Computed values

formula	space group	system	method	remark	result	observed
Au2Ag(100) surface	No. 63	4.1 Å thick film	WC	doubtful: it includes the strain energy of another functional's geometry	surface energy 1.4 J/m²	-
IrNi3B2(110) surface	No. 12	10.1 Å thick film	PBEsol	-	calculated band gap 0.0 eV	-
SrMgPd4Sn2	R-3m	(11-20) surface, 9.0 Å film	r²SCAN	doubtful	density of states within about 0.2 eV of the Fermi level 0.440 states/eV per atom	-
Ni3Au2CuSn6(10-10) surface	No. 164	3.5 Å thick film	LDA	-	density of states within about 0.2 eV of the Fermi level 0.623 states/eV per atom	-
TiO2-II	-	Y replacing Ti (YTi), site fraction 1/8	r²SCAN	-	lattice constant a 4.636 Å; lattice constant b 5.570 Å; lattice constant c 4.998 Å; mean distance from the doped site to its 6 nearest neighbours 2.223 Å; change in volume per atom 5.191 %	-
CrAs2	No. 12	-	PBEsol	-	density of states within about 0.2 eV of the Fermi level 0.454 states/eV per atom	-
Ca4Cu3Zn	Pmm2	neutral C interstitial, 32-atom cell, from the pure elements	r²SCAN	-	defect formation energy 1.2 eV	-
Hf3Si2	P4/mbm	Li substituting for Si, 1 in 12	r²SCAN	-	lattice constant a 7.039 Å; lattice constant c 3.621 Å; mean distance from the doped site to its 9 nearest neighbours 2.770 Å; change in volume per atom 0.313 %	-
Ga2Al2As3Sb	Cmm2	-	PET-MAD-S 1.6 (machine-learned potential)	-	volume 24 Å³ per atom	-
Ti2TaMoC3	P-1	-	HSE06	-	density of states within about 0.4 eV of the Fermi level 0.324 states/eV per atom; energy of mixing from Ti2Ta2C3 and Ti2Mo2C3 in the C2/m structure 10.01 meV/atom	-
Sr5BiAs2	No. 69	Si replacing As (SiAs), site fraction 1/8	vdW-DF3-opt2	doubtful: it includes the strain energy of another functional's geometry	substitution energy 2.0 eV	-
SrSnO3	No. 74	Se replacing Sn (SeSn), site fraction 1/6	TASK	-	calculated widest gap near the Fermi level 2.460 eV; calculated gap between filled and empty levels 2.460 eV	undoped SrSnO3 (orthorhombic perovskite, Pnma): band gap 4.27 eV (indirect)
Ca2PdAl3	No. 166	neutral vacancy on the Al sublattice (VAl), 24-atom supercell, referenced to the pure elements	MACE-MPA-0 (machine-learned potential)	-	defect formation energy 1.4 eV	-
V2SnO6	No. 8	-	r²SCAN	doubtful: the cell and its end members may not have kept one structure	energy of mixing from SnO2 and VO2 in the C2/m structure 50.25 meV/atom	-
LiSeAsS	No. 8	-	PBEsol	-	shortest distance between two atoms 2.199 Å	-
Ca2Hf2Ge2O9Cl	No. 1	two solute atoms near each other	PBEsol	-	calculated widest gap near the Fermi level 2.661 eV; calculated gap between filled and empty levels 2.661 eV	-